DFT results

formula; case; functional; remark; result
alpha-quartz GeO₂; Y dopant on a Ge site (YGe), charge +2, spin 3/2, about C1 symmetry, nucleus: O with 2 Ge at 1.75 Å, 5.13 Å from the atom with the most spin; r²SCAN on HSE06 geometries; "a lower, rearranged state exists; a state with opposed spins is lower; the ground state is unsure; in a test radical the isotropic part was over 25% off the all-electron value"; "isotropic ¹⁷O hyperfine constant A_iso -2.43 MHz; anisotropic ¹⁷O hyperfine coupling constant b (A∥ = a + 2b) -3.26 MHz"
monoclinic ZrO₂; Mn dopant on a Zr site (MnZr), charge -1, spin 2, about C1 symmetry, nucleus: Mn with 6 O at 1.89 to 2.28 Å, part of the defect and with the most spin; HSE06; "transition-metal guests' couplings missed their lab check; the orbital term is left out, and may be large"; "A_iso(⁵⁵Mn) -127 MHz; ⁵⁵Mn dipolar HFC constant (A∥ − A_iso)/2 30.4 MHz"